DFT results

crystal, space group, functional, result
Pr2Re3B6, C2/c, r²SCAN, E_f -0.5 eV per atom
Lu2C3N6, R32, r²SCAN, elastic shear modulus 28.5 GPa; elastic modulus (E) 77.4 GPa; Poisson's ratio (μ) 0.36; density 4.68 g/cm³; K 73.4 GPa; universal anisotropy 2.1
BiPb2NaCl8, P2/m, r2SCAN shifted to the HSE06 gap + SOC, long-wavelength refractive index 2.04; electronic contribution to the dielectric constant 4.15; refractive index at a wavelength of 589 nm 2.15; zero-frequency electronic birefringence Δn(0) 0.030; birefringence at 589 nm 0.032; Abbe number Vd 11
GaMnTl2Se4, I-4, r2SCAN+rVV10, electron density-of-states effective mass 3.7 m₀; effective density of states at the conduction band edge at 300 K 1.8e+20 per cm³; separation between the lowest conduction band and the next one of the same spin 0.01 eV; hole effective mass 2.0 m₀; valence band DOS mass 2.5 m₀; valence-band effective DOS at 300 K 9.8e+19 per cm³
MnNbB, Pmma, r²SCAN, saturation magnetization 0.38 T; degree of spin polarisation at the Fermi energy -31 %
C18H24N2O4, P-1, r2SCAN + SOC, spin splitting of the valence band 0.00 meV; valence-band spin-splitting strength αv 0.00 eV Å; CB spin splitting 0.00 meV; spin-splitting parameter α of the conduction band 0.00 eV Å
Fe5Sc, F-43m, r²SCAN, 400–700 nm absorption cross section per volume of a sphere in water in the small-particle limit 14 μm²/μm³; 700–1350 nm absorption cross section per volume of a sphere in water in the small-particle limit 3.9 μm²/μm³
AgPdI3O9, P-1, r²SCAN, elastic shear modulus 9.6 GPa; elastic modulus (E) 25.7 GPa; Poisson's ratio (μ) 0.34; density 5.56 g/cm³; K 25.1 GPa; universal anisotropy 5.0